In the lab, unstrained Sn (metallic, I41/amd) shows a resistivity of 12 μΩ cm. Within PBEsol, white tin (Sn) (ε_biax = +1.2% in the (100) plane) is found to have a ρ(300 K) of 11 μΩ-cm.

Within PET-OMat-S (machine-learned potential), LuRhH6 (#166) is found to have a bulk elastic modulus of 75 GPa.